First-principles data

| Compound | Symmetry | Case | Method | γ$_{surf}$ [J/m2] |
|---|---|---|---|---|
| lead telluride PbTe$_2$ | I4/mcm, No. 140 | (213) surface | DFT-PBEsol | 0.28 |
| (201) carbon monoxide surface | Pnma, No. 62 | - | r2SCAN+rVV10 | 0.06 |
| tungsten molybdenum nickel boride WMo$_2$NiB$_3$ | Cmcm, No. 63 | (130) surface, no spin | DFT-r2SCAN | 3.08 |
| Li-Mg-Pb-Bi compound Li$_3$Mg$_5$PbBi$_3$ | R3m, No. 160 | (11$\bar{2}$0) surface | DFT-r2SCAN | 0.50 |